{"compound": "monoclinic Ti2MoFe", "space_group": "P2/m", "method": "GGA-PBE", "minimum distance from Mo to its nearest neighbors [Å]": 2.605, "longest Mo bond length in the first coordination shell [Å]": 3.097}
{"compound": "SnMoS4", "space_group": "Cm", "method": "PBE+D3(BJ)", "minimum distance from Mo to its nearest neighbors [Å]": 2.374, "longest Mo bond length in the first coordination shell [Å]": 2.449}
{"compound": "monoclinic Zr4Ti2NbMoSi8", "space_group": "Cm", "method": "GGA-PBE", "minimum distance from Mo to its nearest neighbors [Å]": 2.654, "longest Mo bond length in the first coordination shell [Å]": 2.784}
{"compound": "Hf2TiMoSi4", "space_group": "Pm", "method": "r²SCAN", "minimum distance from Mo to its nearest neighbors [Å]": 2.629, "longest Mo bond length in the first coordination shell [Å]": 2.737}